DFT results

Q: What does r2SCAN+U shifted to the HSE06 gap give for orthorhombic Mn3Fe2O8 in #31?
A: The refractive index n along [100] at λ = 589 nm is 2.68, the refractive index for 589 nm light polarised parallel to the b-axis is 1.78 and the nc(589 nm) is 2.11.

Task: estimate the r2SCAN+rVV10 shifted to the HSE06 gap result for monoclinic Sr2AcPaAs4 in #10.
Answer: long-wavelength refractive index 3.44, high-frequency dielectric constant 11.8, RI at 589 nm 3.42, optical anisotropy Δn in the long-wavelength limit 0.309, birefringence Δn at 589 nm 0.290 and threshold energy for direct absorption of 1 per micrometer 0.94 eV

Task: estimate the DFT (r2SCAN) result for the 155Gd Mössbauer spectrum of monoclinic GdAu2O4 in #15.
Answer: isomer shift δ at the Gd site referred to a source embedded in SmPd3 0.55 mm/s, nuclear quadrupole coupling constant of gadolinium -1.19 mm/s, Gd-site Vzz -2.70 ×10²¹ V/m² and η of the EFG at Gd 0.51

Q: What does DFT (r2SCAN) give for orthorhombic BaRu2Ga3 in #63?
A: The mean atoms-in-molecules (AIM) basin volume for Ba is 26.2 Å^3, the mean atoms-in-molecules (AIM) basin volume for Ru is 20.2 Å^3 and the mean atoms-in-molecules (AIM) basin volume for Ga is 17.1 Å^3.

Task: estimate the r2SCAN+U result for NaCeMgCl6 in P-31c.
Answer: total magnetic moment per atom 0.11 μB/atom

Q: What does DFT (r2SCAN) give for Ca2FeAuN in P4/mmm?
A: The ratio of absorption cross-section to particle volume for a small sphere suspended in water at wavelengths of 400 to 700 nm is 24 μm²/μm³ and the ratio of absorption cross-section to particle volume for a small sphere suspended in water at wavelengths of 700 to 1350 nm is 9.0 μm²/μm³.

Task: estimate the DFT (r2SCAN) result for monoclinic Ba8IrAgAu2 in #10.
Answer: dNN(Ba–Ir) 3.06 Å, dNN(Ba–Au) 3.25 Å and dNN(Ba–Ag) 3.33 Å

Q: What does DFT (r2SCAN) give for hexagonal Sr2Ru12P7 in #174?
A: The average interband dielectric loss factor ε″ over the 800–2500 nm band is 38.

Q: What does r2SCAN+rVV10 give for rhombohedral K4PtAs2 in #166?
A: The calculated band-gap energy is 0.32 eV.

Q: What does r2SCAN+U+rVV10 give for monoclinic CrUI6 in #12?
A: The formation energy is -0.87 eV per atom.

Q: What does DFT (r2SCAN) give for ZrTiAsP in P63mc?
A: The reflectance at 450 nm is 45 %, the reflectance at 550 nm is 49 %, the reflectance at 633 nm is 50 % and the reflectance at 650 nm is 51 %.

Task: estimate the DFT (r2SCAN) result for monoclinic SrPdPuS3 in #11.
Answer: Pd atomic magnetic moment μ(Pd) -0.08 μ_B and Pu atomic magnetic moment μ(Pu) 4.41 μ_B

Task: estimate the DFT (r2SCAN) result for tetragonal TiVH4 in #123.
Answer: formation energy -0.41 eV per atom

Q: What does DFT (r2SCAN) give for MgAu5Sb in P4/mmm?
A: The mean atoms-in-molecules (AIM) basin volume for Mg is 5.6 Å^3, the mean atoms-in-molecules (AIM) basin volume for Au is 21.8 Å^3 and the mean atoms-in-molecules (AIM) basin volume for Sb is 22.9 Å^3.

Task: estimate the DFT (r2SCAN) result for monoclinic Ca2Mg3Au2In in #8.
Answer: real part of the dielectric function at 633 nm -6.0 and ε2 at 633 nm 16

Task: estimate the DFT (r2SCAN) result for tetragonal VMn2Co in #123.
Answer: number of electrons in occupied 3d states per V atom 3.9, centroid of the occupied V 3d PDOS (EF = 0) -1.74 eV, number of electrons in occupied 3d states per Mn atom 5.8, centroid of the occupied Mn 3d PDOS (EF = 0) -2.05 eV, number of electrons in occupied 3d states per Co atom 7.8 and centroid of the occupied Co 3d PDOS (EF = 0) -1.89 eV

Task: estimate the DFT (r2SCAN) result for cubic Y4Rh7Ge6 in #229.
Answer: plasma frequency 2.83 eV, square root of the mean-square Fermi velocity 3.13 ×10⁵ m/s and resistivity–mean free path product (ρλ) 20.8 ×10⁻¹⁶ Ω m²

Q: What does r2SCAN+U shifted to the HSE06 gap give for tetragonal MgInVO4 in #91?
A: The calculated absorption onset relative to the band gap is 0.46 eV, the threshold energy for direct absorption of 10 per micrometer is 4.53 eV, the optical absorption coefficient for vertical transitions at a wavelength of 589 nm is 0.00 per μm and the photovoltaic efficiency limit of a 0.5 μm film from direct optical transitions is 6.0 %.

Q: What does DFT (r2SCAN) give for RbSi in P-43n?
A: The r²SCAN bandgap excluding SOC is 1.70 eV.

Task: estimate the DFT (r2SCAN) result for AcRhH6 in R-3m.
Answer: elastic stiffness constant C11 134 GPa, elastic stiffness constant C12 35.8 GPa, elastic stiffness constant C13 36.0 GPa, elastic stiffness constant C33 102 GPa, elastic stiffness constant C44 37.6 GPa and elastic stiffness constant C14 -5.2 GPa

Task: estimate the DFT (r2SCAN) result for rhombohedral Ni7P3 in #148.
Answer: bare intraband plasma frequency ħω_p 2.71 eV, smallest principal Drude plasma energy ħω_p 2.60 eV, lowest plasmon energy ħω_pl 20.86 eV, −ε′/ε″ (633 nm) 0.21, solar-weighted absorptance of an optically thick sample 43 % and T_vis of a 10 nm film 32 %

Task: estimate the DFT (r2SCAN) result for Ca4Au5Si3 in Cm.
Answer: average volume per atom 20.6 Å³ per atom

Task: estimate the DFT (r2SCAN) result for monoclinic In7Sn5Bi in #8.
Answer: calculated band-gap energy 0.00 eV

Q: What does r2SCAN shifted to the HSE06 gap give for trigonal FrAl(SO4)2 in #147?
A: The long-wavelength refractive index is 1.58, the high-frequency dielectric constant is 2.50, the RI at 589 nm is 1.59, the optical anisotropy Δn in the long-wavelength limit is 0.005, the birefringence Δn at 589 nm is 0.005 and the Abbe coefficient is 86.